| formula | symmetry | system | functional | remark | ideal shear strength (first maximum of the true stress) [GPa] |
|---|---|---|---|---|---|
| orthorhombic hafnium(IV) oxide (HfO₂) | Pca2₁ | polar orthorhombic structure, axes b < c < a, in shear on (001) along [100], other stresses relaxed | PBEsol | the same calculation in r2SCAN missed its lab check; the functionals may not fail in the same way | 6.22 |